Computed values

compound	method	remark	thermodynamic threshold energy at 0 K [eV]
gas-phase dissociative ionization e⁻ + AlH(NMe2) → Al(NMe2) + H⁺ + 2 e⁻	B2GP-PLYP-D3(BJ)//ωB97X-D3(BJ)	not checked against measurements	15.32